Computed values

An O atom (bonded to 1 In, 1 Ga and 1 Zn; 2.73 Å from the defect) at an O vacancy (charge +2; the missing O was bonded to 2 In and 1 Zn; nearest metals In at 2.0 Å, In at 2.1 Å, Zn at 2.8 Å, Zn at 3.5 Å and Ga at 3.6 Å) in amorphous InGaZnO4 was studied in LAK on r2SCAN geometries (remark: such values missed their lab check; a learned potential made the glass; includes a lasting rearrangement of the glass; the sign means little, as η is near 1), where its ¹⁷O C_Q equals -3.10 MHz.